Rh₄Si₂Zn (C2/m, No. 12) by isotropic Eliashberg theory in r2SCAN → isotropic Migdal–Eliashberg critical temperature 0.0 K
Ca₅O₆Sr (C2/m, No. 12) by DFT (r2SCAN) → lattice thermal conductivity along the a axis at room temperature from the Boltzmann transport equation with r2SCAN 9.19 W/(m K), lattice contribution to the thermal conductivity along b at room temperature (Boltzmann transport, r2SCAN meta-GGA) 8.27 W/(m K), c-axis κ_lat at room temperature from first-principles Boltzmann transport (r²SCAN) 9.47 W/(m K), phonon mean free path at 50% cumulative lattice thermal conductivity at room temperature (BTE, r2SCAN) 47.7 nm, r2SCAN-BTE orientationally averaged lattice thermal conductivity at room temperature in the isotopically pure limit 9.01 W/(m K), four-phonon contribution to the total scattering rate of heat-carrying phonons at room temperature (BTE, r2SCAN) 6.9 %
ordered Ga₀.₂₅Al₀.₇₅P (P-43m, No. 215) by r2SCAN+rVV10 → bulk elastic modulus 91 GPa
Y4Zn3In (R-3m) by DFT (r2SCAN) → total magnetic moment per atom 0.00 μB per atom
La₄OsSi (C2/c, No. 15) by DFT (r2SCAN) → formation energy from the elements -0.38 eV/atom
rock-salt BaTe (Fm-3m) by hybrid DFT (HSE06) → calculated minimum vertical gap between the valence and conduction bands 2.75 eV
Cs₂Se₃Sn (C2/m, No. 12) by hybrid DFT (HSE06) → calculated minimum vertical gap between the valence and conduction bands 2.81 eV, ρ_calc 4.08 g/cm3, energy relative to competing phases -35 meV atom⁻¹
CdCu₂Se₄Si (Pmn2₁, No. 31) by strained cells' levels (r2SCAN, without spin-orbit coupling) → deformation potential Ξ of the conduction band 6.0 eV